DFT results

[r2SCAN+U] CoSnTeO6 (P-31c), (10-12) surface, ending in 2 O over O: moment within spheres of topmost atoms (Co) = 2.56 μB